Computed values

Zn<sub>2</sub>PdAu [Fm-3m] | PBE | formation energy -0.38 eV/atom
ordered Hf<sub>0.75</sub>Zr<sub>0.25</sub>SSe [Pm], two-dimensional (2D) nanosheet, layer count 2 | HSE06 | ionization energy 6.28 eV
ordered In<sub>0.75</sub>Al<sub>0.25</sub>P<sub>0.75</sub>Sb<sub>0.25</sub> [Amm2], Va<sub>Al</sub><sup>0</sup> defect, 32-atom simulation cell | PBE | net spin moment of the cell 0.938 μB | largest spin moment on one atom 0.070 μB
MnP-type NiSi [Pnma], (100) surface, 15.3 Å film | LDA (remark: doubtful: it includes the strain energy of another functional's geometry) | surface energy 2.59 J/m2
SiO<sub>2</sub> (110) surface [I-4], d<sub>slab</sub> = 18.8 Å | PBE+D3(BJ) (remark: doubtful: it includes the strain energy of another functional's geometry) | surface energy 1.63 J/m2; vs lab value: SiO2 (amorphous): mean surface energy 0.259 J/m² (296 K, heat of solution)
Sn2Ge5Si [P3m1] | LDA (remark: doubtful: it includes the strain energy of another functional's geometry) | formation energy 0.08 eV/atom
δ3-MoN | LDA | density of states within about 0.4 eV of the Fermi level 0.390 states/eV per atom
ordered Ga<sub>0.5</sub>Al<sub>0.5</sub>Sb<sub>0.75</sub>As<sub>0.25</sub> [Cm] | PBE | energy of mixing from GaAlSb2 and GaAlAs2 in the Cm structure 18.82 meV/atom
AuCu (010) surface [C2/m], d<sub>slab</sub> = 9.6 Å | PBE | density of states within about 0.2 eV of the Fermi level 0.311 states/eV per atom
CdZnMg<sub>10</sub>O<sub>12</sub> [P-1] | PBE | formation energy -2.44 eV/atom
Ge<sub>3</sub>SeS<sub>5</sub> [C2] | PBE | volume 30.7 Å³/atom
MoW<sub>2</sub>Si<sub>6</sub> (100) surface [C2/m], d<sub>slab</sub> = 5.9 Å | PET-MAD-S 1.6 (machine-learned potential) | surface energy 2.56 J/m2